First-principles data

crystal; space group; method; remark; mean electron effective mass [electron masses]
AgNaTe; P6_3/mmc; DFT (r2SCAN); -; 0.09
scandium orthophosphate; P2/c; DFT (LDA); -; 1.21
Cu3NaO2; P-3m1; DFT (PBEsol); -; 0.69
NaAsSe2; R-3m; DFT (r2SCAN); -; 0.17
WSnCu6Se7S; R3m; DFT (r2SCAN); -; 0.12
CdAgNaSiTe4; I-4; HISS; -; 0.17
In4SiGe3P4; Cm; DFT (PBEsol); doubtful: the gap is so narrow that the bands may be inverted; 0.04
SnTiZnMgO6; R3; r2SCAN+D3(BJ); -; 1.13
BaSeI; Immm; PBEsol+D3; doubtful; 0.93
Cs3H2F; P-3m1; DFT (PBEsol); -; 0.53
K2Te5; C2/m; DFT (r2SCAN); -; 0.17
Ga3AlZn4O10; Fmm2; DFT (LDA); -; 0.22
Cu3RbTeSe; P3m1; WC; -; 0.45
Ca2AuN; R3m; DFT (r2SCAN); -; 0.18
AuBa2O2Cl; R-3m; LDA+U; -; 0.66
Cd3MgS2Te2; R3m; DFT (r2SCAN); -; 0.14
Ca2LaTaO6; R-3; vdW-DF-C09; -; 0.73
Al4GaP5; I-4; PBEsol+SOC; doubtful; 0.32
Nb2Mg2O7; C2/m; SCAN+rVV10; -; 1.94
SnPb5Te6; C2/m; DFT (LDA); doubtful; 0.12
Pb3S2Se; C2/c; LDA (VWN); doubtful: the gap is so narrow that the bands may be inverted; 0.12
Ga2CS; P-4m2; DFT (r2SCAN); -; 0.27
HPbSeCl; C2/m; r2SCAN+rVV10; -; 0.68
Li3PSe3S; Cm; rev-vdW-DF2; doubtful; 1.10